Simulation summary

Q: What does DFT-PBE give for hafnium germanate (space group Cmmm, No. 65)?
A: The bulk modulus B0 is 208 GPa.
In experiments on HfGeO4 (I41/a), the bulk modulus is 242 GPa.

Q: What does PET-OMat-S (machine-learned potential) give for AlCu₃Pd₃Fe (space group P4̄m2, No. 115)?
A: The bulk modulus B0 is 149 GPa.

Task: estimate the PET-MAD-S 1.6 (machine-learned potential) result for MoSiC₂ (space group P3m1, No. 156) (P3m1 order with 38% unlike pairs).
Answer: bulk modulus B0 214 GPa

Q: What does PET-OMat-S (machine-learned potential) give for AlSc₂N₃ (space group P3̄m1, No. 164)?
A: The bulk modulus B0 is 208 GPa.

Task: estimate the PET-OMat-S (machine-learned potential) result for Hf3Co3Ge2Si (space group P-6).
Answer: bulk modulus B0 169 GPa

Q: What does r2SCAN+rVV10 give for GeSSe (space group P3m1, No. 156)?
A: The bulk modulus B0 is 39 GPa.

Q: What does DFT-PBE give for Al₄P₃Sb (space group Amm2, No. 38)?
A: The bulk modulus B0 is 71 GPa.

Q: What does DFT-PBE give for ruthenium (space group Fm3̄m, No. 225)?
A: The bulk modulus B0 is 309 GPa.
Measurements on Ru (hcp, P63/mmc) find a bulk modulus of 320.8 GPa.